DFT results

Calculations on ZnGa₂GeAs₄ (I4̄, no. 82) with DFT (r2SCAN) yield a r2SCAN electronic dielectric constant of 13.05.

With DFT (r2SCAN), we obtain for Fr₃InCl₆ (R3̄c, no. 167) a r2SCAN electronic dielectric constant of 2.54.

With DFT (r2SCAN), we obtain for Ba₂SrPb₂O₇ (Pca2₁, no. 29) a r2SCAN electronic dielectric constant of 5.25.

With DFT (r2SCAN), we obtain for orthorhombic LaScO₃ a r2SCAN electronic dielectric constant of 4.63.

With DFT (r2SCAN), we obtain for YCl3 (R-3) a r2SCAN electronic dielectric constant of 2.77.

With DFT (r2SCAN), we obtain for BaZn(O₂)₂ (I4̄2d, no. 122) a r2SCAN electronic dielectric constant of 3.20.

Calculations on Fr₂GeH₆ (Fm3̄m, no. 225) with DFT (r2SCAN) yield a r2SCAN electronic dielectric constant of 3.18.

With DFT (r2SCAN), we obtain for Be₂(BO₃)F·H₂O (P1, no. 1) a r2SCAN electronic dielectric constant of 2.16.

With DFT (r2SCAN), we obtain for ZnAl₂SnN₄ (I4̄, no. 82) a r2SCAN electronic dielectric constant of 5.25.

With DFT (r2SCAN), we obtain for KNaSiF₆ (F4̄3m, no. 216) a r2SCAN electronic dielectric constant of 1.79.

With DFT (r2SCAN), we obtain for Tl₂SnCl₆ (Fm3̄m, no. 225) a r2SCAN electronic dielectric constant of 3.75.

With DFT (r2SCAN), we obtain for MgNbO₃F (Pc, no. 7) a r2SCAN electronic dielectric constant of 3.59.

Calculations on Na2GeO3 (Cmc21) with DFT (r2SCAN) yield a r2SCAN electronic dielectric constant of 2.57.

Calculations on calciborite (CaB₂O₄) with DFT (r2SCAN) yield a r2SCAN electronic dielectric constant of 2.76.

With DFT (r2SCAN), we obtain for ordered Na₀.₈Li₀.₂F (C2/m, no. 12) a r2SCAN electronic dielectric constant of 1.84.

With DFT (r2SCAN), we obtain for Ra2HgWO6 (Fm-3m) a r2SCAN electronic dielectric constant of 5.05.